First-principles data

crystal & space group & theory & remark & result \\
\hline
CsSb2S4 & P-1 & HSE06 + SOC & - & Seebeck coefficient S of the undoped material at 900 K along the principal axis of lowest conductivity 53 uV/K \\
3R-calcium digermanide & R-3m & HSE06 + SOC & - & thermoelectric power of the undoped crystal parallel to the a axis at 300 K -32 uV/K; thermoelectric power of the undoped crystal parallel to the a axis at 600 K -56 uV/K; thermoelectric power of the undoped crystal parallel to the a axis at 900 K -73 uV/K; Seebeck tensor component Scc at 300 K without doping -15 uV/K; Seebeck tensor component Scc at 600 K without doping -23 uV/K; Seebeck tensor component Scc at 900 K without doping -24 uV/K \\
copper(III) oxide & Fdd2 & HSE06 + SOC & - & thermoelectric power of the undoped crystal parallel to the a axis at 900 K -787 uV/K; Seebeck tensor component Sbb at 900 K without doping -510 uV/K; Seebeck tensor component Scc at 900 K without doping -650 uV/K \\
LaAuSb2 & P4/nmm & r2SCAN + SOC & The undoped crystal's own electrons and holes change the coefficient by 10 μV/K or more up to 10²¹ per cm³ at 300 K, up to 10²¹ at 600 K and up to 10²¹ at 900 K, and the second set's often at heavier doping and lower temperature too. Those values, of which some even have their sign reversed, hang on the overlap, and on giving electrons and holes the same relaxation time. r2SCAN can close a real gap. HSE06 gives these bands no gap & thermoelectric power of the undoped crystal parallel to the a axis at 300 K -13 uV/K; thermoelectric power of the undoped crystal parallel to the a axis at 600 K -23 uV/K \\
BaAl2Si2 & Cmcm & r2SCAN + SOC & The undoped crystal's own electrons and holes change the coefficient by 10 μV/K or more up to 10²¹ per cm³ at 300 K, up to 10²¹ at 600 K and up to 10²¹ at 900 K, and the second set's often at heavier doping and lower temperature too. Those values, of which some even have their sign reversed, hang on the overlap, and on giving electrons and holes the same relaxation time. r2SCAN can close a real gap & Seebeck tensor component Scc at 300 K without doping 2 uV/K; Seebeck tensor component Scc at 600 K without doping 7 uV/K; Seebeck tensor component Scc at 900 K without doping 11 uV/K \\
Sc2GeTe4 & C2/m & r2SCAN + SOC & The undoped crystal's own electrons and holes change the coefficient by 10 μV/K or more up to 10¹⁹ per cm³ at 600 K and up to 10²⁰ at 900 K, and the second set's often at heavier doping and lower temperature too. Those values, of which some even have their sign reversed, hang on the gap, and on giving electrons and holes the same relaxation time. r2SCAN usually makes a gap too narrow. HSE06 gives these bands a gap of 0.66 eV & Seebeck coefficient along the most conductive principal axis at 300 K without doping -91 uV/K \\
wurtz-kesterite SnZnLi2Se4 & - & r2SCAN + SOC & - & S (undoped, 900 K) -330 uV/K \\
Ag3SbS4 & Pmn21 & HSE06 + SOC & - & S (undoped, 600 K) -726 uV/K \\